DFT results

BaAlInPo4 in I222 by DFT-r2SCAN → density 6.653 g/cm³, mean distance to the nearest neighbour 2.907 Å, lattice constant a 7.115 Å, lattice constant b 8.748 Å, lattice constant c 8.942 Å, mean distance from Al to its 4 nearest neighbours 2.744 Å
3R delafossite YCuO2 by DD-r2SCANH → theoretical widest gap near the Fermi level 4.479 eV, theoretical gap between filled and empty levels 4.479 eV; vs experimental value: YCuO2 (phase not stated): optical gap = 3.5 eV
monoclinic As1 B4 P2 Sb1 in Cm, no. 8, Sn_{As} center, 1 in 4 by DFT (LDA) (remark: doubtful: it includes the strain energy of another functional's geometry) → substitution energy 1.72 eV
monoclinic Al2 Bi1 Ga4 N8 Sc1 in Pm, no. 6 by DFT-HSE06 → median energy of the optical transitions 7.448 eV, energy of mixing from BiGa2AlN4 and ScGa2AlN4 in the Ama2 structure 10.31 meV/atom
WMoS2Se2 in Pmc21, sheet, 1 layer by vdW-DF3-opt2 → mean electron effective mass 0.42 m_e
(10-10) hexagonal Al1 Ga2 Sb3 surface in P6_3mc, no. 186, 3.7 Å film by DFT-PBEsol → electron affinity 3.78 eV
cubic Hg4 Po1 Te3 in Pm-3m, no. 221 by PET-MAD-S 1.6 (machine-learned potential) → bulk modulus 51 GPa
orthorhombic Cu1 O3 Y1 in Pnma, no. 62 by HSE12 → theoretical smallest direct gap 2.236 eV